First-principles data

Calculations on Ti₄Ag in I4/mmm with DFT (PBEsol) yield a ρλ perpendicular to the c-axis of 10.20 10⁻¹⁶ Ω m², a ρλ along the c-axis of 13.86 10⁻¹⁶ Ω m², a VRH Poisson's ratio of 0.330, an isotropic aggregate V_P of 5.461 km s⁻¹, a speed of sound (shear waves, polycrystal) of 2.749 km s⁻¹ and a Debye temperature from elastic wave velocities of 360.0 K.
With DFT (PBEsol), we obtain for TiRuPt in P63/mmc a ρλ perpendicular to the c-axis of 16.31 10⁻¹⁶ Ω m², a ρλ along the c-axis of 9.552 10⁻¹⁶ Ω m², a VRH Poisson's ratio of 0.368, an isotropic aggregate V_P of 5.120 km s⁻¹, a speed of sound (shear waves, polycrystal) of 2.341 km s⁻¹ and a Debye temperature from elastic wave velocities of 322.1 K.
With vdW-DF-cx, we obtain for Zr₂Ru in I4/mmm a ρλ perpendicular to the c-axis of 7.717 10⁻¹⁶ Ω m² and a ρλ along the c-axis of 19.17 10⁻¹⁶ Ω m².
Calculations on V2C in R-3m with DFT (r2SCAN) yield a ρλ perpendicular to the c-axis of 11.12 10⁻¹⁶ Ω m² and a ρλ along the c-axis of 8.319 10⁻¹⁶ Ω m².
Calculations on Ca3Ag in P-6m2 (on the lattice of Ca3Mg) with DFT (PBEsol) yield a ρλ perpendicular to the c-axis of 19.26 10⁻¹⁶ Ω m² and a ρλ along the c-axis of 16.50 10⁻¹⁶ Ω m².
With DFT (PBEsol), we obtain for ZnCo₃Al₂ in P4/mmm a ρλ perpendicular to the c-axis of 13.34 10⁻¹⁶ Ω m², a ρλ along the c-axis of 22.05 10⁻¹⁶ Ω m², a VRH Poisson's ratio of 0.247, an isotropic aggregate V_P of 6.913 km s⁻¹, a speed of sound (shear waves, polycrystal) of 4.008 km s⁻¹ and a Debye temperature from elastic wave velocities of 591.1 K.
Calculations on bcc Nb ([001] axis strained by +1.5%, remaining dimensions unchanged) with vdW-DF2 yield a ρλ perpendicular to the c-axis of 4.146 10⁻¹⁶ Ω m², a ρλ along the c-axis of 4.210 10⁻¹⁶ Ω m², an elastic strain energy of 2.514 meV atom⁻¹ and a uniaxial normal stress (compression negative) of 3.128 GPa.
Calculations on MgScTa in I4mm (on the lattice of MgScZr) with DFT (PBEsol) yield a ρλ perpendicular to the c-axis of 11.91 10⁻¹⁶ Ω m² and a ρλ along the c-axis of 61.38 10⁻¹⁶ Ω m².